First-principles data

With r²SCAN+rVV10, we obtain for I on Se's site in Ge4SeS3 (P-1) (an ordered alloy) a minimum I–Ge interatomic distance in charge state +1 of 2.80 Å and a displacement of I from the lattice site in charge state +1 of 0.04 Å.